First-principles data

Compound & Space group & Case & Theory & Remark & Electron effective mass m* [m0] & experimental value \\
\hline
tetragonal aluminum tantalate & P$\bar{4}$m2 & - & PBEsol & doubtful & 0.79 & - \\
zinc-blende GaAs & F-43m & +1.5% shear strain between [110] and [001] & LDA & - & 0.02 & unstrained GaAs (F-43m): electron mass = 0.067 m_e (bulk) \\